First-principles data

HISS predicts that O-deficient site (V_O) with added H close to the a-HfO2/a-In3GaZn2O8 interface (0.1 Å deep in a-HfO2, measured from interface 1) (remark: one site in one model; a lower structure may be missing; the passivant doesn't stay bonded at the defect; includes a wider rearrangement of the stack; not checked against measurements) has an energy required to remove the H atom to a free neutral atom at fixed defect charge +2 of 2.16 eV, a hydrogen binding energy (positive when bound, relative to the free atom) for EF at the top of the valence band of amorphous In3GaZn2O8 of 6.19 eV, a binding energy of H relative to a free H atom (positive if bound), Fermi level at midgap of amorphous In3GaZn2O8 of 4.59 eV and a dissociation energy for release of a free H atom, EF = E_CBM of a-In3GaZn2O8 of 3.00 eV. r2SCAN gives a V_O–H complex near the a-Al2O3/bixbyite In2O3(001) interface (2.4 Å from interface 1, on the bixbyite In2O3 side) (remark: one site in one model; the passivant doesn't stay bonded at the defect; its depth differs with its charge; not checked against measurements) a BE w.r.t. free H atom (EF at bixbyite In2O3 VB edge, positive = bound) of 4.26 eV and a H binding energy Eb (free-atom reference, positive if bound, EF at bixbyite In2O3 midgap) of 3.42 eV. r2SCAN predicts that Cu on Ga's site with added H near the interface of amorphous Al2O3 on amorphous InGaZnO4 (1.9 Å into the amorphous InGaZnO4 from interface 1) (remark: one site in one model; an unsure charge correction; not checked against measurements) has an energy required to remove the H atom to a free neutral atom at fixed defect charge -1 of 3.20 eV and a dissociation energy for release of a free H atom, EF = E_CBM of a-InGaZnO4 of 3.65 eV. r2SCAN gives O-deficient site (V_O) with added H close to the a-Al2O3/a-InGa3Zn2O8 interface (2.0 Å deep in a-Al2O3, measured from interface 1) (remark: one site in one model; includes a wider rearrangement of the stack; not checked against measurements) an energy required to remove the H atom to a free neutral atom at fixed defect charge +1 of 3.75 eV. r2SCAN gives a Si dangling bond (backed by three Si, a centre of the Pb family) with added H near the interface of SiO2/Si(110) (0.9 Å on the silicon side of interface no. 2) (remark: one site in one model; a lower structure may be missing; the same calculation in HSE06 missed its lab check) an energy required to remove the H atom to a free neutral atom at fixed defect charge 0 of 3.33 eV, a BE relative to gas-phase atomic H (EF − EV = 0 in Si, positive = favorable binding) of 3.33 eV, a binding energy referenced to a single H atom in vacuum (Fermi level midway between the Si VBM and CBM, positive for exothermic binding) of 3.33 eV and an Eb vs. free H atom (EF = EC of Si, positive if bound) of 3.33 eV. r2SCAN predicts that O-deficient site (V_O) with added H close to the a-HfO2/a-InGa3Zn2O8 interface (0.7 Å deep in a-InGa3Zn2O8, measured from interface 2) (remark: one site in one model; a lower structure may be missing; the passivant doesn't stay bonded at the defect; a nearby site is lower; a lower state of another sort isn't counted; includes a wider rearrangement of the stack; its depth differs with its charge; not checked against measurements) has a hydrogen binding energy (positive when bound, relative to the free atom) for EF at the top of the valence band of amorphous InGa3Zn2O8 of 4.31 eV, a binding energy of H relative to a free H atom (positive if bound), Fermi level at midgap of amorphous InGa3Zn2O8 of 3.45 eV and a dissociation energy for release of a free H atom, EF = E_CBM of a-InGa3Zn2O8 of 2.60 eV. HISS predicts that an O vacancy with added H near the interface of amorphous Al2O3 on amorphous In3GaZn2O8 (0.4 Å into the amorphous Al2O3 from interface 2) (remark: one site in one model; a nearby site is lower; a lower state of another sort isn't counted; includes a wider rearrangement of the stack; a lower structure may be missing; not checked against measurements) has a dissociation energy for release of a free H atom, EF = E_CBM of a-In3GaZn2O8 of 2.79 eV. HISS predicts that an O vacancy with added H near the interface of amorphous SiO2 on amorphous InGaZnO4 (0.7 Å into the amorphous InGaZnO4 from interface 2) (remark: one site in one model; a lower structure may be missing; the passivant doesn't stay bonded at the defect; includes a wider rearrangement of the stack; its depth differs with its charge; not checked against measurements) has a hydrogen binding energy (positive when bound, relative to the free atom) for EF at the top of the valence band of amorphous InGaZnO4 of 5.98 eV and a binding energy of H relative to a free H atom (positive if bound), Fermi level at midgap of amorphous InGaZnO4 of 4.20 eV.